{"compound": "OsRb2O5", "space_group": "Pnma", "method": "r2SCAN", "flatness of the equilibrium crystal shape": 1.29, "crystal elongation from the Wulff construction": 1.08, "particle sphericity from the Wulff construction": 0.93, "E_f of a 5 nm nanoparticle [eV atom⁻¹]": -1.455}
{"compound": "LaNiSi2", "space_group": "Cmcm", "method": "r2SCAN", "B_0 [GPa]": 115}
{"compound": "CuPt2Pd", "space_group": "Cmmm", "system": "(010) surface", "method": "r2SCAN", "surface formation energy [J/m²]": 1.92}
{"compound": "CsScO2", "space_group": "P4/nmm", "method": "r2SCAN+rVV10", "B_0 [GPa]": 56}
{"compound": "AlMnTi", "space_group": "Cmcm", "method": "r2SCAN", "mean formation energy of a set of vacancies [eV]": 2.16}
{"compound": "W8Cu8BiBa15O48", "space_group": "P1", "method": "r2SCAN+U", "ΔE_f [eV atom⁻¹]": -2.43}
{"compound": "Rb2Ca3Bi2O9", "space_group": "R32", "method": "r2SCAN0", "computed direct gap E_g^dir [eV]": 4.33, "calculated density [g cm⁻³]": 5.59}
{"compound": "Cs8Pb7SnO12", "space_group": "P1", "system": "(011) surface", "method": "r2SCAN", "remark": "about 0.4 eV more on a face of like energy", "CBM depth below vacuum (semi-local functional) [eV]": 0.66, "semi-local DFT ionization potential (IP) [eV]": 3.13}